First-principles data

clean (110) surface of tungsten, tetrakis(dimethylamido)hafnium adsorbed on a full inhibitor layer of butanal (bound by butanal → C4H7O* + ½ H2; 4.0 per nm²), less one molecule per cell,, 1.48 nm² periodic slab, gas held at 10 Pa
functional: transition-state theory on optB88-vdW//r²SCAN+rVV10
remark: not checked against measurements; with estimated vibrations
log10 of the equilibrium fractional coverage by the intact molecule, ignoring reactions (250 °C): -3.6